Task: estimate the PBE result for Si2GeO6 (C2) (-1% uniaxial strain along [010]).
Answer: mean electron mass 0.55 electron masses

Task: estimate the LDA result for Al2BP3 (P3m1) (on the lattice of Ga2BP3).
Answer: mean electron mass 0.33 electron masses

Task: estimate the PBEsol result for monoclinic GaAlO3 (+6.75% shear strain between [001] and [010]).
Answer: mean electron mass 0.32 electron masses

Q: What does LAK give for β-Sn3N4?
A: The mean electron mass is 0.14 electron masses.